When Hf3ZrTe4SSe3 (Cm) is calculated with PBE+D3(BJ), the density of states within about 0.4 eV of the Fermi level is 0.214 states/eV per atom and the energy of mixing from Hf3ZrS5Se3 and Hf3ZrTe5Se3 in the Cm structure is 7.679 meV/atom.